{"formula": "tetragonal (P42/nmc) HfO2 with Mg on 3.12% of the cation sites and Mo on 3.12% of the cation sites", "case": "stress-free, one quasi-random Hf30MgMoO64 cell", "xc": "r²SCAN+rVV10", "average Bader charge of Mg [e]": 1.77, "average Bader charge of Hf [e]": 2.74, "average Bader charge of Mo [e]": 2.81, "average Bader charge of O [e]": -1.35}